DFT results

WC (tungsten carbide) in P6̄m2, No. 187, WC prototype, fully relaxed shear in the (101̄1)[1̄21̄0] slip system | r2SCAN | distance between the W-C neighbours that the load stretches most (at 0% shear strain) 2.199 Å | distance between the W-C neighbours that the load stretches most (at 1.4% shear strain) 2.211 Å | distance between the W-C neighbours that the load stretches most (at 3.5% shear strain) 2.231 Å | distance between the W-C neighbours that the load stretches most (at 7% shear strain) 2.269 Å | distance between the W-C neighbours that the load stretches most (at 10.5% shear strain) 2.316 Å | distance between the W-C neighbours that the load stretches most (at 14% shear strain) 2.373 Å